First-principles data

A vacant As lattice site in gallium(III) arsenide (GaAs) (charge state +1, free-carrier scattering neglected, defect concentration 1 × 10²⁰ cm⁻³) was studied in HSE06 (partly with r2SCAN force constants) + T-matrix and Boltzmann transport (remark: the same calculation in r2SCAN missed its lab check on dopants that give free carriers; the defect's scattering is probably a little low; a lower structure may have been missed; this charge state may not be the stable one), where its suppression of the phonon thermal conductivity at 300 K equals 64 % and its defect-induced thermal resistivity at 300 K equals 38 m K/kW.
Fluorine replacing carbon (F_C) in 4H-silicon carbide (4H polytype, hexagonal (h) C site, neutral, 1 unpaired electron, F relaxed off the site, 1e20 defects/cm³, averaged over directions) was studied in r2SCAN + T-matrix and Boltzmann transport (remark: this method missed its lab check; leaves out scattering by the defect's spin or reorientation; may not be converged in the phonon mesh; rough, as a distortion around the defect is nearly unstable), where its suppression of the phonon thermal conductivity at 300 K equals 65 % and its defect-induced thermal resistivity at 300 K equals 4.2 m K/kW.
V on Ga's site in ZnInGaO4 (space group R3m) (ordered model, charge +2, no free-carrier scattering, 1e20 defects/cm³, averaged over directions) was studied in PBEsol (partly with r2SCAN force constants) + T-matrix and Boltzmann transport (remark: the same calculation in r2SCAN missed its lab check on dopants that give free carriers; the defect's scattering is probably a little low; the real, disordered material conducts heat much less well; probably a little high, from the phonon mesh), where its suppression of the phonon thermal conductivity at 300 K equals 8.8 % and its defect-induced thermal resistivity at 300 K equals 4.1 m K/kW.
Within r2SCAN + T-matrix and Boltzmann transport, a vacancy on Si's site in diamond cubic Si (space group Fd-3m) (charge +2, no free-carrier scattering, 1e20 defects/cm³) (remark: this method missed its lab check on dopants that give free carriers; the change in the bonds probably reaches beyond the atoms calculated; a lower structure may have been missed; this charge state may not be the stable one; rough, as an atom is too loosely held to be harmonic; sensitive to a small gap between the defect's levels) is found to have a suppression of the phonon thermal conductivity at 300 K of 69 % and a defect-induced thermal resistivity at 300 K of 14 m K/kW.
Within r2SCAN + T-matrix and Boltzmann transport, zinc replacing silicon (Zn_Si) in zinc-blende Ge0.5Si0.5 (ordered cell, defect charge -2, defect density 1e20 cm⁻³, scattering by free carriers not included) (remark: this method missed its lab check on dopants that give free carriers; the real, disordered material conducts heat much less well) is found to have a suppression of the phonon thermal conductivity at 300 K of 54 % and a defect-induced thermal resistivity at 300 K of 9.1 m K/kW.
Within r2SCAN + T-matrix and Boltzmann transport, interstitial iron (Fe_i) in beta-gallium(III) oxide (space group C2/m) (charge state +1, 3 unpaired electrons, free-carrier scattering neglected, defect concentration 1 × 10²⁰ cm⁻³, directionally averaged) (remark: this method missed its lab check on dopants that give free carriers; the defect's scattering is probably a little low; leaves out scattering by the defect's spin or reorientation; probably a little high, from the phonon mesh; rough, as an atom is too loosely held to be harmonic) is found to have a suppression of the phonon thermal conductivity at 300 K of 25 % and a defect-induced thermal resistivity at 300 K of 18 m K/kW.
Within PBEsol (partly with r2SCAN force constants) + T-matrix and Boltzmann transport, nitrogen replacing oxygen (N_O) in zinc(II) oxide (ZnO) (defects of charge -1 at 1×10²⁰ cm⁻³, no scattering by free electrons or holes, mean over crystal directions) (remark: the same calculation in r2SCAN missed its lab check on dopants that give free carriers; the defect's scattering is probably a little low) is found to have a suppression of the phonon thermal conductivity at 300 K of 5.3 % and a defect-induced thermal resistivity at 300 K of 1.2 m K/kW.
Within PBEsol (partly with r2SCAN force constants) + T-matrix and Boltzmann transport, scandium replacing tin (Sc_Sn) in rutile stannic oxide (defects of charge -1 at 1×10²⁰ cm⁻³, no scattering by free electrons or holes, mean over crystal directions) (remark: the same calculation in r2SCAN missed its lab check on dopants that give free carriers; the defect's scattering is probably a little low) is found to have a suppression of the phonon thermal conductivity at 300 K of 10 % and a defect-induced thermal resistivity at 300 K of 3.0 m K/kW.
Within HSE06 (partly with r2SCAN force constants) + T-matrix and Boltzmann transport, substitutional zirconium (Zr_Ge) in germanium (Ge) (charge q = 0, with off-site relaxation of Zr, n_def = 1×10²⁰ cm⁻³) (remark: the same calculation in r2SCAN missed its lab check; from a small supercell, whose images affect the defect strongly) is found to have a suppression of the phonon thermal conductivity at 300 K of 54 % and a defect-induced thermal resistivity at 300 K of 17 m K/kW.
Scandium replacing hafnium (Sc_Hf) in monoclinic hafnia (defects of charge -1 at 1×10²⁰ cm⁻³, no scattering by free electrons or holes, mean over crystal directions) was studied in r2SCAN + T-matrix and Boltzmann transport (remark: this method missed its lab check on dopants that give free carriers; the defect's scattering is probably a little low; the host's anharmonic force constants fit less well than usual), where its suppression of the phonon thermal conductivity at 300 K equals 6.5 % and its defect-induced thermal resistivity at 300 K equals 5.4 m K/kW.
Substitutional zinc (Zn_C) in cubic diamond (carbon) (charge state -2, free-carrier scattering neglected, defect concentration 1 × 10²⁰ cm⁻³) was studied in PBEsol (partly with r2SCAN force constants) + T-matrix and Boltzmann transport (remark: the same calculation in r2SCAN missed its lab check on dopants that give free carriers; from a small supercell, whose images affect the defect strongly), where its suppression of the phonon thermal conductivity at 300 K equals 75 % and its defect-induced thermal resistivity at 300 K equals 1.3 m K/kW.
Interstitial manganese (Mn_i) in aluminum nitride (AlN) (defects of charge +1 at 1×10²⁰ cm⁻³, no scattering by free electrons or holes, mean over crystal directions) was studied in r2SCAN + T-matrix and Boltzmann transport (remark: this method missed its lab check on dopants that give free carriers; the defect's scattering is probably a little low), where its suppression of the phonon thermal conductivity at 300 K equals 47 % and its defect-induced thermal resistivity at 300 K equals 2.6 m K/kW.